## NiSi2 [Fm-3m], (111) surface, 9.3 Å film
DFT (PBEsol) results
surface energy: 1.22 J/m²

## PtNiSi2 [Pmn21], (100) surface, 3.5 Å film
DFT (PBE) results
remark: doubtful: it includes the strain energy of another functional's geometry
surface energy: 1.67 J/m²

## BiSb (bismuth antimonide) [No. 160], (112̄0)-oriented surface, d_slab = 11.2 Å
DFT-LDA results
remark: doubtful: it includes the strain energy of another functional's geometry
surface energy: 0.53 J/m²

## (110)-oriented C11b moly disilicide surface, d_slab = 11.4 Å
DFT-LDA results
remark: doubtful: it includes the strain energy of another functional's geometry
surface energy: 2.50 J/m²

## (100)-oriented SnNi₃ surface [No. 59], d_slab = 10.5 Å
DFT (PBE) results
remark: doubtful: it includes the strain energy of another functional's geometry
surface energy: 1.26 J/m²

## (010)-oriented Sn₂Ge₂C surface [No. 8], d_slab = 7.9 Å
DFT (PBE) results
surface energy: 0.41 J/m²

## NbSiC2 [P3m1], (11-20) surface, 4.8 Å film
DFT (PBEsol) results
remark: doubtful: it includes the strain energy of another functional's geometry
surface energy: 2.09 J/m²

## (110)-oriented half-Heusler BiPtLu surface [No. 216], d_slab = 6.9 Å
PET-OMat-S (machine-learned potential) results
surface energy: 0.95 J/m²

## (101̄1)-oriented ilmenite-type sodium niobium oxide surface, d_slab = 4.4 Å
MACE-MPA-0 (machine-learned potential) results
surface energy: 0.61 J/m²

## layered hexagonal AlN [P63/mmc], (0001) surface, 18.8 Å film
DFT (PBE) results
surface energy: 0.76 J/m²

## (010)-oriented ordered In₀.₂₅Ga₀.₂₅Al₀.₅N surface [No. 8], d_slab = 8.1 Å
r2SCAN+D4 results
remark: doubtful: it includes the strain energy of another functional's geometry
surface energy: 2.04 J/m²

## YSc4N5 [C2/m], (100) surface, 9.4 Å film
DFT (PBE) results
surface energy: 2.76 J/m²

## (112̄0)-oriented 9R-zinc(II) sulfide surface, d_slab = 5.6 Å
DFT (PBE) results
remark: doubtful: it includes the strain energy of another functional's geometry
surface energy: 0.41 J/m²

## Pd (palladium), (111)-oriented surface, d_slab = 11.2 Å
DFT (PBE) results
remark: doubtful: it includes the strain energy of another functional's geometry
surface energy: 1.31 J/m²
lab value: Pd (fcc, Fm-3m): mean surface energy 2.1 J/m²

## (100)-oriented Al₂NiNb surface [No. 119], d_slab = 7.6 Å
DFT (PBE) results
surface energy: 1.81 J/m²

## (0001)-oriented trigonal yttrium oxide fluoride surface, d_slab = 12.5 Å
PET-OMAD-S (machine-learned potential) results
surface energy: 1.12 J/m²

## (112̄0)-oriented ordered PbS₀.₅Se₀.₅ surface [No. 166], d_slab = 4.2 Å
PW91 results
remark: doubtful: it includes the strain energy of another functional's geometry
surface energy: 0.17 J/m²

## (010)-oriented ordered Hf₀.₅Ti₀.₅N surface [No. 12], d_slab = 4.6 Å
DFT (r2SCAN) results
remark: doubtful: it includes the strain energy of another functional's geometry
surface energy: 3.08 J/m²

## (010)-oriented M'-lutetium orthotantalate surface, d_slab = 5.4 Å
DFT (PBE) results
remark: doubtful: it includes the strain energy of another functional's geometry
surface energy: 0.58 J/m²

## (110)-oriented ordered Ga₀.₅Al₀.₅N surface [No. 123], d_slab = 12.4 Å
PBE+D3(BJ) results
remark: doubtful: it includes the strain energy of another functional's geometry
surface energy: 1.66 J/m²

## (110)-oriented InSc₂Y₂N₅ surface [No. 107], d_slab = 9.4 Å
MACE-MPA-0+D3(BJ) (machine-learned potential) results
surface energy: 1.36 J/m²

## (110)-oriented B2 AgLi surface, d_slab = 4.4 Å
SevenNet-0 (machine-learned potential) results
surface energy: 0.56 J/m²

## (111)-oriented Bi₃Sr surface [No. 221], d_slab = 5.8 Å
revPBE+D3(BJ) results
remark: doubtful: it includes the strain energy of another functional's geometry
surface energy: 0.78 J/m²

## (101̄0)-oriented delafossite copper scandium oxide surface [No. 166], d_slab = 3.7 Å
DFT (PBE) results
remark: doubtful: it includes the strain energy of another functional's geometry
surface energy: 2.03 J/m²